Calculated properties

Na$_2$TiOS$_2$ in P2$_1$/c, monoclinic was studied in r2SCAN+rVV10, where its highest AO figure of merit for longitudinal acoustic waves equals 9.26 10⁻¹⁵ s³/kg, its maximum Brillouin figure of merit n⁷p²/(ρv) equals 394 10⁻⁹ m² s/kg, its pressure coefficient of the mean refractive index equals 17.93 10⁻³ per GPa and its maximum stress-optic coefficient equals 10.18 per TPa.

Within r2SCAN+rVV10, monoclinic ZrO2 in P21/c is found to have a highest AO figure of merit for longitudinal acoustic waves of 3.22 10⁻¹⁵ s³/kg, a maximum Brillouin figure of merit n⁷p²/(ρv) of 231 10⁻⁹ m² s/kg, a pressure coefficient of the mean refractive index of 2.63 10⁻³ per GPa and a maximum stress-optic coefficient of 11.79 per TPa.

Be$_2$GeSiP$_4$ in I$\bar{4}$, tetragonal was studied in r2SCAN+rVV10, where its highest AO figure of merit for longitudinal acoustic waves equals 4.62 10⁻¹⁵ s³/kg, its maximum Brillouin figure of merit n⁷p²/(ρv) equals 227.9 10⁻⁹ m² s/kg, its pressure coefficient of the mean refractive index equals 0.18 10⁻³ per GPa and its maximum stress-optic coefficient equals 14 per TPa.

Mg$_3$ZnO$_4$ in Pm$\bar{3}$m, cubic was studied in r2SCAN+rVV10, where its highest AO figure of merit for longitudinal acoustic waves equals 0.71 10⁻¹⁵ s³/kg, its maximum Brillouin figure of merit n⁷p²/(ρv) equals 6.7 10⁻⁹ m² s/kg, its pressure coefficient of the mean refractive index equals -1.96 10⁻³ per GPa and its maximum stress-optic coefficient equals 2.48 per TPa.

KNaCu$_6$S$_4$ in Cm, monoclinic was studied in r2SCAN+rVV10, where its highest AO figure of merit for longitudinal acoustic waves equals 69.95 10⁻¹⁵ s³/kg, its maximum Brillouin figure of merit n⁷p²/(ρv) equals 2363 10⁻⁹ m² s/kg, its pressure coefficient of the mean refractive index equals 17.20 10⁻³ per GPa and its maximum stress-optic coefficient equals 46.93 per TPa.

Within r2SCAN+rVV10, Rb$_2$SnCl$_2$F$_2$ in Pnma, orthorhombic is found to have a highest AO figure of merit for longitudinal acoustic waves of 26.30 10⁻¹⁵ s³/kg, a maximum Brillouin figure of merit n⁷p²/(ρv) of 250.8 10⁻⁹ m² s/kg, a pressure coefficient of the mean refractive index of 29.76 10⁻³ per GPa and a maximum stress-optic coefficient of 5.70 per TPa.

Within r2SCAN+rVV10, beta-NaFeO2-type magnesium silicon nitride is found to have a highest AO figure of merit for longitudinal acoustic waves of 0.43 10⁻¹⁵ s³/kg, a maximum Brillouin figure of merit n⁷p²/(ρv) of 19.9 10⁻⁹ m² s/kg, a pressure coefficient of the mean refractive index of -1.55 10⁻³ per GPa and a maximum stress-optic coefficient of 2.24 per TPa.

Within r2SCAN+rVV10, Y$_2$O$_2$(O$_2$) in C2/m, monoclinic is found to have a highest AO figure of merit for longitudinal acoustic waves of 0.78 10⁻¹⁵ s³/kg, a maximum Brillouin figure of merit n⁷p²/(ρv) of 67.0 10⁻⁹ m² s/kg, a pressure coefficient of the mean refractive index of 2.77 10⁻³ per GPa and a maximum stress-optic coefficient of 35.7 per TPa.

Within r2SCAN+rVV10, Ca$_3$SiO$_4$I$_2$ in P$\bar{1}$, triclinic is found to have a highest AO figure of merit for longitudinal acoustic waves of 16.61 10⁻¹⁵ s³/kg and a maximum Brillouin figure of merit n⁷p²/(ρv) of 296 10⁻⁹ m² s/kg.

Tl$_2$GeS$_4$ in P2$_1$/c, monoclinic was studied in r2SCAN+rVV10, where its highest AO figure of merit for longitudinal acoustic waves equals 304.88 10⁻¹⁵ s³/kg, its maximum Brillouin figure of merit n⁷p²/(ρv) equals 3730.2 10⁻⁹ m² s/kg and its pressure coefficient of the mean refractive index equals 89.27 10⁻³ per GPa.

KVCl6 in R-3 was studied in r2SCAN+rVV10, where its highest AO figure of merit for longitudinal acoustic waves equals 509.64 10⁻¹⁵ s³/kg, its maximum Brillouin figure of merit n⁷p²/(ρv) equals 7015 10⁻⁹ m² s/kg, its pressure coefficient of the mean refractive index equals 128.42 10⁻³ per GPa and its maximum stress-optic coefficient equals 150.08 per TPa.

Within r2SCAN+rVV10, HfZrCl$_8$ in C2, monoclinic is found to have a highest AO figure of merit for longitudinal acoustic waves of 89.24 10⁻¹⁵ s³/kg, a maximum Brillouin figure of merit n⁷p²/(ρv) of 705 10⁻⁹ m² s/kg, a pressure coefficient of the mean refractive index of 51.28 10⁻³ per GPa and a maximum stress-optic coefficient of 10.3 per TPa.